crystal, symmetry, theory, remark, result
ScIn2AlN4, R-3m, PET-OMAD-S (machine-learned potential), -, shear modulus (Hill average) 108.5 GPa; Young's modulus (Hill average) 275.5 GPa; elastic constant C11 355.6 GPa; elastic constant C12 137.6 GPa; elastic constant C13 101.4 GPa; elastic constant C33 404.1 GPa
Ni2CuIn3, Cmmm, MACE-MPA-0 (machine-learned potential), -, shear modulus (Hill average) 41.88 GPa; Young's modulus (Hill average) 108.2 GPa; Poisson's ratio (Hill average) 0.292; longitudinal speed of sound in a polycrystal 4.209 km/s; transverse speed of sound in a polycrystal 2.282 km/s; elastic Debye temperature 288.8 K
Co2GaGe2, P-3m1, SevenNet-l3i5 (machine-learned potential), -, shear modulus (Hill average) 37.78 GPa; Young's modulus (Hill average) 103.0 GPa; elastic constant C11 167.4 GPa; elastic constant C12 84.60 GPa; elastic constant C13 92.25 GPa; elastic constant C33 290.2 GPa
Fe8Co2AlSn, I4/mmm, PET-OMat-S (machine-learned potential), -, shear modulus (Hill average) 73.02 GPa; Young's modulus (Hill average) 180.8 GPa; elastic constant C11 229.6 GPa; elastic constant C12 22.12 GPa; elastic constant C13 89.26 GPa; elastic constant C33 173.8 GPa
In3BP4, Amm2, SG4, -, shear modulus (Hill average) 29.45 GPa; Young's modulus (Hill average) 78.24 GPa; Poisson's ratio (Hill average) 0.328; Vickers hardness (empirical estimate) 4.447 GPa; longitudinal speed of sound in a polycrystal 4.972 km/s; transverse speed of sound in a polycrystal 2.513 km/s
TaNbF8, Cmmm, HSE06+D3(BJ), -, shear modulus (Hill average) 32.28 GPa; Young's modulus (Hill average) 77.93 GPa; highest zone-centre vibration of the computed cell 680.4 cm⁻¹; energy of mixing from NbF4 and TaF4 in the I4/mmm structure -50.74 meV/atom; Poisson's ratio (Hill average) 0.207
Al2Ga2TiO8, C2/m, HSEsol, -, shear modulus (Hill average) 91.94 GPa; Young's modulus (Hill average) 237.8 GPa; highest zone-centre vibration of the computed cell 895.1 cm⁻¹; energy of mixing from Ga4TiO8 and Al4TiO8 in the C2/m structure 11.71 meV/atom; Poisson's ratio (Hill average) 0.293; longitudinal speed of sound in a polycrystal 8.371 km/s
BeSeO4, I-4, MACE-MPA-0 (machine-learned potential), -, shear modulus (Hill average) 28.98 GPa; Young's modulus (Hill average) 67.52 GPa; elastic constant C11 78.12 GPa; elastic constant C12 -11.76 GPa; elastic constant C13 27.17 GPa; elastic constant C33 70.94 GPa
BTeF, R3m, PET-MAD-S 1.6+D3(BJ) (machine-learned potential), -, shear modulus (Hill average) 23.08 GPa; Young's modulus (Hill average) 56.15 GPa; elastic constant C11 131.2 GPa; elastic constant C12 27.14 GPa; elastic constant C13 4.50 GPa; elastic constant C33 32.97 GPa
Ba2STe, R-3m, PBEsol, -, shear modulus (Hill average) 21.30 GPa; Young's modulus (Hill average) 53.90 GPa; elastic constant C11 64.43 GPa; elastic constant C12 21.78 GPa; elastic constant C13 28.67 GPa
BeHgSn2As4, I-42m, PBEsol, -, shear modulus (Hill average) 31.91 GPa; Young's modulus (Hill average) 81.62 GPa; elastic constant C11 92.21 GPa; elastic constant C12 46.91 GPa; elastic constant C13 47.18 GPa; elastic constant C33 86.90 GPa
InScGe2O7, C2, SevenNet-0+D3(BJ) (machine-learned potential), doubtful: the cell is unstable against strain in DFT, shear modulus (Hill average) 48.20 GPa; Young's modulus (Hill average) 129.3 GPa; Poisson's ratio (Hill average) 0.341; longitudinal speed of sound in a polycrystal 6.414 km/s; transverse speed of sound in a polycrystal 3.148 km/s; elastic Debye temperature 448.3 K
CuHg2AlTe4, Cm, MACE-MPA-0 (machine-learned potential), -, shear modulus (Hill average) 15.17 GPa; Young's modulus (Hill average) 40.17 GPa; Poisson's ratio (Hill average) 0.325; longitudinal speed of sound in a polycrystal 3.026 km/s; transverse speed of sound in a polycrystal 1.542 km/s; elastic Debye temperature 161.0 K
Hf2Zr2C, P-3m1, SevenNet-l3i5 (machine-learned potential), -, shear modulus (Hill average) 40.76 GPa; Young's modulus (Hill average) 107.7 GPa; elastic constant C11 165.3 GPa; elastic constant C12 73.92 GPa; elastic constant C13 68.57 GPa; elastic constant C33 151.7 GPa
Cd5ZnSe2Te4, P3m1, PET-OMAD-S (machine-learned potential), -, shear modulus (Hill average) 14.55 GPa; Young's modulus (Hill average) 39.33 GPa; elastic constant C11 67.36 GPa; elastic constant C12 33.90 GPa; elastic constant C13 30.41 GPa; elastic constant C33 74.23 GPa
TiCu3, P4/mmm, PET-OMAD-S (machine-learned potential), -, shear modulus (Hill average) 47.23 GPa; Young's modulus (Hill average) 127.2 GPa; elastic constant C11 178.0 GPa; elastic constant C12 101.2 GPa; elastic constant C13 128.1 GPa; elastic constant C33 181.2 GPa